Simulation summary

HSE06 predicts that Zr6In2N [Fm-3m] (using the Ti6In2N cell parameters) has a calculated band gap of 0.00 eV. HSE06 predicts that HfIr7 [Fm-3m] has a calculated band gap of 0.00 eV.